{"compound": "1T-CoTe2", "method": "DFT-LDA", "remark": "doubtful: it includes the strain energy of another functional's geometry", "energy relative to the Pnnm structure [meV/atom]": -7.81}
{"compound": "HfTiRu2O8", "space_group": "P2/m", "system": "+1.2% uniaxial strain along [100]", "method": "r²SCAN", "energy relative to the unstrained cell [meV/atom]": 0.566, "uniaxial stress, positive in tension [GPa]": 1.511}
{"compound": "Al3P2As", "space_group": "Imm2", "system": "+0.8% biaxial strain in the (001) plane", "method": "GGA-PBE", "energy relative to the unstrained cell [meV/atom]": 0.999, "mean in-plane stress, positive in tension [GPa]": 0.939}
{"compound": "NbTa2VN4", "space_group": "P3m1", "method": "rev-vdW-DF2", "density of states within about 0.2 eV of the Fermi level [states/eV per atom]": 0.364}
{"compound": "ZnO", "space_group": "F-43m", "system": "-1.5% biaxial strain in the (111) plane, other dimensions held", "method": "PET-OMat-S (machine-learned potential)", "lowest optical phonon at the zone centre (negative if imaginary) [cm⁻¹]": 382.9}
{"compound": "Cd2SSe", "space_group": "P3m1", "system": "+2.25% biaxial strain in the (0001) plane, other dimensions held", "method": "GGA-PBEsol", "lowest optical phonon at the zone centre (negative if imaginary) [cm⁻¹]": 40.30}
{"compound": "ZrSnS4", "space_group": "C2/m", "method": "GGA-PBE", "remark": "doubtful: it includes the strain energy of another functional's geometry", "formation energy [eV/atom]": -0.84}
{"compound": "Al5V2", "space_group": "P4/mbm", "method": "PW91", "density of states within about 0.4 eV of the Fermi level [states/eV per atom]": 0.592}
{"compound": "Ga2In2PAs3", "space_group": "Pm", "method": "GGA-PBEsol", "volume [Å³/atom]": 24.6}
{"compound": "sodalite-type MgO", "experiment": "MgO (cubic, Fm-3m): formation enthalpy = -601 kJ/mol", "method": "rVV10", "formation energy [eV/atom]": -2.76}
{"compound": "cubic SnCsBr3", "system": "+2.4% biaxial strain in the (111) plane, other dimensions held", "method": "GGA-PBEsol", "calculated band gap [eV]": 0.40}
{"compound": "IrCo2Al", "space_group": "Immm", "method": "MACE-MPA-0 (machine-learned potential)", "volume [Å³/atom]": 12.5}
{"compound": "NiSiBr6", "space_group": "P4/mmm", "method": "LDA+U", "remark": "doubtful", "spin polarisation near the Fermi level [%]": 8.97, "largest spin moment on one atom [μB]": 1.653}
{"compound": "B2 AlCo", "space_group": "Pm-3m", "system": "at 2.5 GPa", "method": "PET-MAD-S 1.6 (machine-learned potential)", "volume [Å³/atom]": 11.1}
{"compound": "Ta2CN", "space_group": "Pmma", "method": "GGA-PBE", "density [g/cm³]": 14.52, "mean distance to the nearest neighbour [Å]": 2.188, "lattice constant a [Å]": 6.300, "lattice constant b [Å]": 3.148, "lattice constant c [Å]": 8.944}
{"compound": "GaScN2", "space_group": "R-3m", "system": "-0.5% biaxial strain in the (10-10) plane", "method": "GGA-PBE", "remark": "without LO-TO splitting", "highest zone-center phonon [cm-1]": 625}
{"compound": "NiPdPt2Ge4", "space_group": "Pm", "method": "rSCAN", "remark": "doubtful: it includes the strain energy of another functional's geometry", "formation energy [eV/atom]": -0.39}
{"compound": "InAlN2", "space_group": "P3m1", "method": "DFT-LDA", "lattice constant a [Å]": 3.283, "lattice constant c [Å]": 5.412, "density [g/cm³]": 5.582, "mean distance to the nearest neighbour [Å]": 1.940}
{"compound": "cubic perovskite SnPbO3", "system": "at 4 GPa", "experiment": "SnPbO3 (phase not stated) at ambient pressure: density = 8.1 g/cm³", "method": "r²SCAN", "lattice constant a [Å]": 4.051, "density [g/cm³]": 9.340, "mean distance to the nearest neighbour [Å]": 2.193, "mean distance from the Pb site to its 12 nearest neighbours [Å]": 2.864}
{"compound": "AlMnLa2O6", "space_group": "P4/mmm", "method": "CHGNet 0.3.0 (machine-learned potential)", "volume [Å³/atom]": 11.7}
{"compound": "Zn2SSe", "space_group": "P3m1", "system": "+2.25% biaxial strain in the (0001) plane", "method": "PBEsol+D3", "electron effective mass [m_e]": 0.14}
{"compound": "Ni6CoMn", "space_group": "R-3m", "method": "GGA-PBEsol", "lattice constant a [Å]": 3.929, "lattice constant c [Å]": 19.23, "density [g/cm³]": 9.032, "mean distance to the nearest neighbour [Å]": 2.391, "shortest distance from Mn to its first shell of neighbours [Å]": 2.411, "longest distance from Mn to its first shell of neighbours [Å]": 2.412}
{"compound": "Hg3Ba", "space_group": "Pm-3m", "method": "PET-OMAD-S (machine-learned potential)", "remark": "without LO-TO splitting", "highest zone-center phonon [cm-1]": 92}
{"compound": "Mo", "system": "at 1.5 GPa", "method": "MS2", "density of states within about 0.2 eV of the Fermi level [states/eV per atom]": 0.586, "mean Fermi velocity [10⁵ m/s]": 8.219}
{"compound": "Zn4SSe2Te", "space_group": "Aem2", "method": "PET-OMat-S (machine-learned potential)", "volume [Å³/atom]": 24.1}
{"compound": "TiLi2Al", "space_group": "Fm-3m", "method": "SevenNet-l3i5 (machine-learned potential)", "remark": "without LO-TO splitting", "highest zone-center phonon [cm-1]": 460}
{"compound": "TiAl3O6", "space_group": "R3", "system": "+2.25% biaxial strain in the (0001) plane", "method": "MACE-MPA-0 (machine-learned potential)", "energy relative to the unstrained cell [meV/atom]": 13.53, "mean in-plane stress, positive in tension [GPa]": 10.22}
{"compound": "CeSrO3", "space_group": "P3m1", "system": "-3% biaxial strain in the (0001) plane, other dimensions held", "method": "GGA-PBE", "lowest optical phonon at the zone centre (negative if imaginary) [cm⁻¹]": 114.4, "mean electronic relative permittivity": 5.649, "long-wavelength refractive index (mean over directions)": 2.377, "birefringence (extraordinary less ordinary index)": -0.192}
{"compound": "Fe2Cr2HoSi2", "space_group": "Pnnm", "method": "GGA-PBE", "lattice constant a [Å]": 6.555, "lattice constant b [Å]": 7.554, "lattice constant c [Å]": 3.869}
{"compound": "rhombohedral TiBaO3", "system": "-3.6% uniaxial strain along [1-100], other dimensions held", "method": "rigid-ion Morse (force field)", "remark": "doubtful", "energy relative to the unstrained cell [meV/atom]": 17.37, "uniaxial stress, positive in tension [GPa]": -12.51}
{"compound": "La2O2Te", "space_group": "I4/mmm", "system": "+1% biaxial strain in the (001) plane", "method": "HSE", "calculated smallest direct gap [eV]": 3.087}
{"compound": "Zn5STe4", "space_group": "R3m", "system": "+1.2% biaxial strain in the (0001) plane", "method": "GGA-PBEsol", "hole mass (harmonic mean over directions) [m_e]": 0.195, "energy relative to the unstrained cell [meV/atom]": 2.279, "mean in-plane stress, positive in tension [GPa]": 1.244}